Computed values

According to DFT (PBEsol), Na3SbSe4 (sodium tetraselenoantimonate) in I-43m (on the lattice of Na3SbS4) has a lowest optical phonon at the zone centre (negative if imaginary) of 66.80 cm⁻¹ and a birefringence (extraordinary less ordinary index) of 0.000. According to SevenNet-0 (machine-learned potential), MnZnSi in P4/nmm (remark: not the ground state) has a lowest optical phonon at the zone centre (negative if imaginary) of 61.28 cm⁻¹. At the PET-MAD-S 1.6 (machine-learned potential) level, NbTi3SiC2 in Cmcm shows a lowest optical phonon at the zone centre (negative if imaginary) of 126.2 cm⁻¹. At the DFT (PBEsol) level, AlAg3La2 in Fmmm shows a lowest optical phonon at the zone centre (negative if imaginary) of -53.44 cm⁻¹. According to DFT (PBEsol), Pd3InSn2 in P6/mmm has a lowest optical phonon at the zone centre (negative if imaginary) of 47.68 cm⁻¹. At the HSE06+D3(BJ) level, C2H6N10S2 in P-1 (at 4.5 GPa) (remark: doubtful: the cell isn't fully relaxed) shows a lowest optical phonon at the zone centre (negative if imaginary) of 116.6 cm⁻¹. According to DFT (PBEsol), Ba2NiCu3Si2 in P3m1 has a lowest optical phonon at the zone centre (negative if imaginary) of 38.71 cm⁻¹. At the DFT (PBEsol) level, ordered Ga0.2Al0.8P0.4As0.6 in R3m shows a lowest optical phonon at the zone centre (negative if imaginary) of 48.96 cm⁻¹. According to DFT (PBEsol), SnCoCuAg in Pmmm (+1.5% shear strain between [010] and [100]) has a lowest optical phonon at the zone centre (negative if imaginary) of 77.86 cm⁻¹. At the SevenNet-l3i5 (machine-learned potential) level, V4BaO6 in P4/mmm shows a lowest optical phonon at the zone centre (negative if imaginary) of 79.48 cm⁻¹. According to r2SCAN+D3(BJ), C6H16ClIN2Zn in C2/c (at 1 GPa) has a lowest optical phonon at the zone centre (negative if imaginary) of 24.16 cm⁻¹. According to DFT (PBEsol), La2Rh3Zn in R-3m has a lowest optical phonon at the zone centre (negative if imaginary) of 77.29 cm⁻¹. At the rVV10 level, C13H9BrN2O2Se in P21/c shows a lowest optical phonon at the zone centre (negative if imaginary) of 15.26 cm⁻¹. At the MACE-MPA-0 (machine-learned potential) level, InNi4La2Si3 in P-4m2 shows a lowest optical phonon at the zone centre (negative if imaginary) of 69.91 cm⁻¹. According to DFT (PBEsol), AlRbS2 in C2/c has a lowest optical phonon at the zone centre (negative if imaginary) of 29.30 cm⁻¹, an onset of strong absorption (10 per μm) of 4.331 eV, a reflectance at 589 nm of 13.12 %, a refractive index at 589 nm of 2.136, an extinction coefficient at 589 nm of 0.000 and a refractive index at 193 nm of 2.481. According to PET-OMat-S (machine-learned potential), PtHf2Si2 in C2/m has a lowest optical phonon at the zone centre (negative if imaginary) of 74.36 cm⁻¹. At the HSE06+D3(BJ) level, C9H5F3MoO3 in P1 (at 2 GPa) shows a lowest optical phonon at the zone centre (negative if imaginary) of 50.73 cm⁻¹. At the r2SCAN meta-GGA level, Co6NiGe in P-6m2 shows a lowest optical phonon at the zone centre (negative if imaginary) of 108.2 cm⁻¹. According to r2SCAN+D3(BJ)-ATM, ordered AuAl0.5Ga0.5O2 in R-3m has a lowest optical phonon at the zone centre (negative if imaginary) of 54.70 cm⁻¹, a mean electronic relative permittivity of 7.493 and a long-wavelength refractive index (mean over directions) of 2.737. At the PET-OMat-S (machine-learned potential) level, CrMo5N6 in C2/m shows a lowest optical phonon at the zone centre (negative if imaginary) of -185.7 cm⁻¹. According to PET-MAD-S 1.6 (machine-learned potential), Ga4Cd5Au in R-3m has a lowest optical phonon at the zone centre (negative if imaginary) of 11.73 cm⁻¹. According to DFT (PBEsol), Cu2PtMn in P4/mmm has a lowest optical phonon at the zone centre (negative if imaginary) of 141.6 cm⁻¹. According to MACE-MPA-0+D3(BJ) (machine-learned potential), NbTlNa2O4 in I-42m has a lowest optical phonon at the zone centre (negative if imaginary) of 37.05 cm⁻¹. According to DFT (PBEsol), SnSrS3 in Cmcm has a lowest optical phonon at the zone centre (negative if imaginary) of 48.61 cm⁻¹.